DFT results

Formula	Space group	System	Functional	Remark	Result
elementary step *CH3CH(CH)NCHCH → *CH3C(CH)NCHCH + *H on the Ni/Si-terminated (010) facet of NiSi in the cell setting with b < a < c	-	-	rev-vdW-DF2	-	C–H distance in the transition state, breaking bond 1.45 Å; TS imaginary mode frequency with a frozen slab (absolute value) 970 1/cm; Q_ads^TS (Bader, net) -2.28 e; ΔE_ZPE‡ for the forward reaction -0.16 eV
diamond cubic Si	Fd-3m	carbon–carbon defect pair (C_i–C_i), charge -1, spin 1/2, about Cs symmetry, nucleus: Si with 1 C at 1.79 Å and 3 Si at 2.33 to 2.38 Å, 1.79 Å from the atom with the most spin	DD-PBE0 on HSE06 geometries	-	net unpaired spin inside the atomic Voronoi polyhedron 0.019 electrons
CF2I⁺ + H + 2e⁻ channel in electron ionization of gaseous CHF2I	-	-	r2SCAN-D4//ωB97X-D3(BJ)	-	thermochemical reaction threshold ΔE(0 K) 12.10 eV
HCOOH on a-SiO2 with 4.1 F per nm²	-	coverage 0.69 per nm², intact	r2SCAN+rVV10	one small patch, and a learned potential made the glass; the surface is metastable, as it has a lower form	net charge of the adsorbed species by Bader partitioning -0.01 e; change in vacuum level on adsorption -0.05 eV
elementary step cyclo[C(CHC)CHCHCHCHCH]* → cyclo[C(CHC)CHCCHCHCH]* + H* on the Ru(10-11) surface	-	-	harmonic transition-state theory on RPBE//rev-vdW-DF2	-	log10 of the rate constant of the forward reaction in s⁻¹ at 200 °C 4.3; log10 of the rate constant of the forward reaction in s⁻¹ at 300 °C 5.8; log10 of the rate constant of the forward reaction in s⁻¹ at 400 °C 6.9; common logarithm of the rate constant of the back reaction in s⁻¹ per site, at 300 °C and unit coverages 7.8
intra-sublayer S divacancy in free-standing 1T-phase monolayer PtS2	-	-	rev-vdW-DF2	such values missed their lab check	(−1/−2) level relative to the valence band maximum 2.55 eV; (−1/−2) level's depth below the conduction band minimum -0.79 eV; charge-state transition energy E(-1/-2) on the absolute vacuum scale -4.01 eV
tetragonal P42/nmc phase of Hf0.5Zr0.5O2 with Al (3.12% of cation sites) and Ga (3.12% of cation sites), charge-balanced by vacancies on 1.56% of the O sublattice	-	stress-free, one quasi-random Hf15Zr15AlGaO63 cell	r2SCAN+rVV10	the tetragonal cell is distorted, and is tetragonal only on average; the cell is held, and may deform if free; the atoms moved further after the cell was relaxed, which leaves some stress	effective phonon frequency of the polar modes 210 1/cm
the Pt vacancy on Pt-terminated I4/mmm Pt2Si(101)	-	ideal cut, lowest-energy termination	PBEsol	the same calculation in r2SCAN missed its lab check on pure metals' adatoms; this ideal face wouldn't be stable in equilibrium	Em∥, migration barrier in the [010] direction 1.07 eV; migration energy Em for motion across [010] 1.18 eV
Zr2SbP	P63/mmc	r2SCAN structure	PBEsol + Boltzmann transport with a constant mean free path	the same calculation in r2SCAN missed its lab check	Hall carrier density at 295 K from the absolute value of the average Hall coefficient 0.587 ×10²² cm⁻³; 295 K Hall mobility per nm of MFP 2.71 cm²/Vs
β-Si3N4 (0001) facet functionalized with OH at 6.0/nm² and NH at 6.0/nm²	-	F atom (bonded to N of the surface; accepting an H bond from O) of reacted F2 (split into HF (with H from the slab, with no bond to the surface) and F (on N)), coverage 0.67 per nm²	r2SCAN+rVV10	the surface is metastable, as it has a lower form; other products may be lower	bond length between adsorbate F and surface N 1.45 Å; d(H···A) of the H-bond accepted from O 1.77 Å; height relative to the topmost heavy atom of the surface before adsorption -0.3 Å
the gas-phase reaction TaBr5 → TaBr4 + Br	-	-	ωB97M-V//PBE0-D3(BJ)	-	bond dissociation enthalpy (BDE) at 298 K 248.7 kJ mol⁻¹; Gibbs free energy of reaction at 298 K and 1 bar 205 kJ mol⁻¹; Gibbs free energy of reaction at 500 K and 1 bar 176 kJ mol⁻¹; Gibbs free energy of reaction at 700 K and 1 bar 148 kJ mol⁻¹
atomic O on the Al(111) surface	-	2.0 O atoms/nm², most stable site	rev-vdW-DF2	-	lowest of the three O normal-mode frequencies in a rigid host 375 1/cm; middle of three vibrational eigenfrequencies with only the O atom free to move 425 1/cm; frozen-host frequency of the hardest of the three vibrational modes of the oxygen atom 435 1/cm
CoSi2	Fm-3m	manganese at the silicon position (Mn_Si)	r2SCAN	not checked against measurements; it's magnetic in only some functionals	defect formation energy relative to the lowest-energy Mn site at the Co-rich limit where a native defect becomes spontaneous 1.18 eV; defect formation energy relative to the lowest-energy Mn site at the Si-rich limit where a native defect becomes spontaneous 1.65 eV; formation energy relative to the most stable Mn site, at the midpoint of the chemical potential range 1.42 eV
ML NbOI2 (NbOI2 structure)	-	at +2% biaxial strain, relaxed from a polar start	r2SCAN+rVV10	this method missed its lab check	polar displacement of the metals along the metal-oxygen chain axis 0.182 Å
polar orthorhombic (Pca21) ZrO2 with Y on 6.25% of the cation sites and compensating vacancies on 1.56% of the O sites	-	(001) film at 0% biaxial strain, one quasi-random Zr30Y2O63 cell, lowest unconstrained path found for polarization reversal in 32 formula units	HSE06 on r2SCAN+rVV10 geometries	not checked against measurements	ΔEsw (switching barrier) 28.1 meV per formula unit
N at the Σ7 (321)/[-111] symmetric tilt GB in bcc Mo	-	one solute atom per 0.93 nm²	PBEsol	the same calculation in r2SCAN missed its lab check	solute trapping energy at the most stable trap site relative to an interstitial site in bulk Mo, negative if trapped -1.71 eV
the reaction N2* → 2 N* on Si-terminated C54-TiSi2(111)	-	-	r2SCAN+rVV10//rev-vdW-DF2	the same calculation in rev-vdW-DF2 missed its lab check	reaction barrier measured from the adsorbed reactant 0.79 eV; TS energy vs. gas-phase reactant 0.45 eV
F on O's site in amorphous In-Zn oxide (In:Zn = 5:1)	-	charge +1, as a fluoride ion, with F bonded to Zn at 1.97 Å, In at 2.21 Å, In at 2.53 Å	r2SCAN	a learned potential made the glass	wavenumber of the highest harmonic normal mode of the defect in a frozen host 388 1/cm; Bader charge of that F -0.80 e
cubic GaAs	-	phosphorus at the gallium position (P_Ga), charge +1, spin 1/2, about C3v symmetry, nucleus: As with 4 Ga at 2.45 to 2.47 Å, 4.0 Å from the atom with the most spin, mean of 3 alike	HSE06	rough, as it's sensitive to the k-mesh; the isotropic part lacks core polarization; in a test radical the isotropic part was over 25% off the all-electron value	isotropic hyperfine coupling to arsenic-75 13.5 MHz; axial hyperfine interaction parameter b for ⁷⁵As (where A∥ = a + 2b) 2.51 MHz
an isolated pair of neutral F and Lu atoms	-	lowest electronic state found, relative to the separate atoms	scalar-relativistic LDA	not checked against measurements	energy relative to the separated atoms at R = 0.2 Å 10038.0 eV; energy relative to the separated atoms at R = 0.25 Å 6127.5 eV; energy relative to the separated atoms at R = 0.3 Å 3965.6 eV; energy relative to the separated atoms at R = 0.35 Å 2636.9 eV; energy relative to the separated atoms at R = 0.4 Å 1805.6 eV; energy relative to the separated atoms at R = 0.45 Å 1275.1 eV
bare TiN(100)	-	reaction Mo(PhEt)2 → C16H19Mo* + H* (by C-H scission, on the surface's metal atoms; Mo(PhEt)2 = bis(ethylbenzene)molybdenum) at a full inhibitor layer of bis(dimethylamino)dimethylsilane (bound by SiMe2(NMe2)2 → SiC4H12N* + C2H6N*; 1.1 per nm²), less one molecule per cell,, 1.78 nm² cell	rev-vdW-DF2//r2SCAN+rVV10	not checked against measurements; from a constrained structure, not a true saddle	transition-state energy relative to the adsorbed state 0.97 eV
H2SO4-aided reaction of SiF3-NHSiH3 (SiN cluster model) with liquid water to break the Si-N bond	-	3 further explicit waters, etchant at 1 mol/L, its parts already together, associative path	r2SCAN-D4/SMD//B3LYP-D4	this method missed its lab check; no saddle was found, so a constrained structure stands in for it	G_rel of the 6th TS (Si–N bond scission, T = 25 °C, zero at separated reactants) 11.1 kJ mol⁻¹
a-SiCN:H (39 at.% H, Si36N22C28H54)	-	reaction Si-N + NH3 → Si-NH2 + H-N of one molecule with one Si-N bond, at one 1.77 Å bond picked for a low transition state, with the attacked Si bonded to 3 N and 1 C, and the leaving N to 3 Si at angles of 118° and 122° to the bond	r2SCAN+rVV10	this method missed its lab check on reaction energies; the glass is a bond-switching model	ΔG_rxn (25 °C, each gas at 1 bar) 0.05 eV; ΔG_rxn (400 °C, each gas at 1 bar) 0.66 eV; ΔG_rxn (900 °C, each gas at 1 bar) 1.41 eV
clean Si(001)-2×1 at an in-plane strain of −1.5%	-	reaction Al (second layer) + Si (top layer) → Al (top layer) + Si (second layer) (direct exchange between the top two layers; the two bonded atoms swap places directly, with no adatom or vacancy to help), 2.29 nm² cell	transition-state theory on r2SCAN+rVV10	not checked against measurements; the reference surface relaxed to a lower form	log10(k/s⁻¹) at 400 °C 3.7; log10(k/s⁻¹) at 600 °C 6.0; log10(k/s⁻¹) at 800 °C 7.5; log10(k/s⁻¹) at 1000 °C 8.4